DFT results

Crystal; Symmetry; Case; Theory; Result
Rb2B12H12; Fm-3; (331) surface, ending in H (out of BH) over H (out of BH2), BH (out of B2H), H (out of BH), B (out of BH), B (out of B2H), B, RbH, BH (out of BH2), BH, B (out of BH) and BH2; DFT-r2SCAN; "occupied surface-state level above the bulk VBM 0.41 eV; isotropic part of the surface stress tensor (positive for tension) 0.1 N/m"
orthorhombic aluminum titanate (Al2TiO5); Cmc21; (010) slab, O termination above O and Ti; DFT-r2SCAN; "occupied surface-state level above the bulk VBM 0.39 eV; offset of the empty surface band minimum below the bulk CBM 0.17 eV; isotropic part of the surface stress tensor (positive for tension) 0.8 N/m"
orthorhombic Ca2HfO4; Pbam; (111) slab, 2 O termination above CaO; DFT-r2SCAN; "occupied surface-state level above the bulk VBM 0.30 eV; offset of the empty surface band minimum below the bulk CBM 0.55 eV; isotropic part of the surface stress tensor (positive for tension) 0.1 N/m"
Co4B6O13; I-43m; (110) surface, ending in half a plane of B over 2 O; r2SCAN+U; "occupied surface-state level above the bulk VBM 0.41 eV; offset of the empty surface band minimum below the bulk CBM 0.23 eV; isotropic part of the surface stress tensor (positive for tension) -0.8 N/m"
hexagonal CoGaLa3S7; P63; (11-20) slab, half a layer of S termination above half a layer of Co2Ga2S2, half a layer of S, La, 2 S, S, LaS, La, La, LaS, S, 2 S, La and 2 S; DFT-r2SCAN; "occupied surface-state level above the bulk VBM 0.33 eV; isotropic part of the surface stress tensor (positive for tension) -0.1 N/m"
C7H6NNaO3S2; P212121; (012) surface, ending in O (out of NaHOS) over H, H, H, NaHS (out of NaHOS) and HO; r2SCAN+rVV10; "occupied surface-state level above the bulk VBM 0.28 eV; offset of the empty surface band minimum below the bulk CBM 0.13 eV; isotropic part of the surface stress tensor (positive for tension) 0.0 N/m"
cubic MnO4Sc2; Fd-3m; (100) slab, half a layer of Mn termination above 2 O; r2SCAN+U; "occupied surface-state level above the bulk VBM 0.51 eV; offset of the empty surface band minimum below the bulk CBM 0.55 eV; isotropic part of the surface stress tensor (positive for tension) -0.6 N/m"
monoclinic barium metasilicate (BaSiO3); C2/c; (11-1) slab, O (out of SiO) termination above O, Si (out of SiO) and O; DFT-r2SCAN; "occupied surface-state level above the bulk VBM 0.76 eV; offset of the empty surface band minimum below the bulk CBM 0.27 eV; isotropic part of the surface stress tensor (positive for tension) 0.0 N/m"
Li4Ca2MgSi2N6; C2/m; (11-1) surface, ending in Li over LiCaN; DFT-r2SCAN; "occupied surface-state level above the bulk VBM 0.21 eV; offset of the empty surface band minimum below the bulk CBM 1.11 eV; isotropic part of the surface stress tensor (positive for tension) 0.6 N/m"
rhombohedral C18H6Ca3O12; R-3; (01-15) slab, O (out of CO3) termination above CO2 (out of CO3), H and HC3O; r2SCAN+rVV10; "occupied surface-state level above the bulk VBM 1.51 eV; isotropic part of the surface stress tensor (positive for tension) -0.3 N/m"
Sr-åkermanite (strontium magnesium disilicate); -; (100) slab, O termination above Sr; DFT-r2SCAN; "occupied surface-state level above the bulk VBM 1.21 eV; offset of the empty surface band minimum below the bulk CBM 0.25 eV; isotropic part of the surface stress tensor (positive for tension) 0.6 N/m"
Rh2O3(II)-type indium oxide; -; (100) slab, O termination above In; DFT-r2SCAN; "occupied surface-state level above the bulk VBM 0.36 eV; isotropic part of the surface stress tensor (positive for tension) -0.3 N/m"